[GAM] KMgH9C2O10 (P-1), neutral Li interstitial, 46-atom cell: calculated largest eigenvalue gap in the neighborhood of the Fermi level = 3.142 eV, calculated occupied-unoccupied gap = 0.944 eV
[r2SCAN+rVV10] Sc4Mn4PbSi3 (I4mm): calculated band-gap energy = 0.0 eV
[r2SCAN meta-GGA] TiIrAu, (100) film, about 13 Å thick (on the ordered crystal's own axes), with Cu for the outermost Au: mean density of states in a window of roughly ±0.2 eV centred on E_F = 0.738 states/eV per atom
[BEEF-vdW] HfZrTaS₆, P on the S site (P_S) (next to 1 Hf and 2 Zr) in a sheet, sublattice concentration 1/18: electron work function = 5.6 eV
[DFT (PBEsol)] HgZn₃Se₄ (No. 31), Ag on the Hg site (Ag_Hg), sublattice concentration 1/4: calculated largest eigenvalue gap in the neighborhood of the Fermi level = 0.619 eV, calculated occupied-unoccupied gap = 0.000 eV
[r2SCAN meta-GGA] Zr₆MnSn₂ (No. 189): mean density of states in a window of roughly ±0.4 eV centred on E_F = 0.961 states/eV per atom
[SG4] Y₆RuRh₅ (No. 65), neutral Ru-on-Y antisite (Ru_Y) (next to 6 Rh and 2 Ru), 36-site supercell, all Δμ = 0 relative to the elemental phases (remark: doubtful: it includes the strain energy of another functional's geometry): formation energy = 3.7 eV
[DFT-LDA] ZnSnSiO₅ (No. 15): hole effective mass (harmonic mean over directions) = 2.005 m₀
[r2SCAN meta-GGA] SrNi₂Si (No. 59), neutral Si-on-Ni antisite (Si_Ni), 32-site supercell, all Δμ = 0 relative to the elemental phases: formation energy = 0.2 eV
[HSE06+D3(BJ)] Ni₂CuTeS₅ (No. 8) (remark: doubtful: the cell and its end members may not have kept one structure): enthalpy of mixing ΔH_mix from the C2/m end members Ni₂CuTe₆ and Ni₂CuS₆ = 96.54 meV per atom
[WC] V5Al3 (I-4m2), (100) surface, 3.7 Å film (remark: doubtful: it includes the strain energy of another functional's geometry): γ_surf = 2.5 J/m²
[r2SCAN meta-GGA] Cd₂Zn₂S₃Se (No. 156), neutral Cd-on-Zn antisite (Cd_Zn) (next to 4 S), 32-site supercell, all Δμ = 0 relative to the elemental phases: formation energy = 0.2 eV
[r2SCAN meta-GGA] ZrVSe₄(100) slab (No. 4), t_film = 11.1 Å (remark: doubtful: it includes the strain energy of another functional's geometry): γ_surf = 0.0 J/m²
[r2SCAN+D3(BJ)] V₂Pt₃Se₅Te₅ (No. 8): total magnetic moment per atom = 0.2 μB per atom
[DFT (PBEsol)] IrRh2Pt (P4/mmm), Mn substituting for Rh, 1 in 16 (remark: doubtful): net magnetic moment of the simulation cell (spin only) = 1.854 μ_B
[HSE06 hybrid DFT] WO₃ (No. 221), Re on the W site (Re_W), 11.1% Re doping: calculated occupied-unoccupied gap = 0.000 eV